Simulation summary

Within PET-OMat-S (machine-learned potential), HfNb3S8 (I-42m) is found to have a volume per atom of 19.5 Å³/atom.